Simulation summary

Compound  Method  Remark  ΔE (vs. P31c phase) [meV atom⁻¹]
β-N4Si3  PBE+D4  doubtful: it includes the strain energy of another functional's geometry  -5.19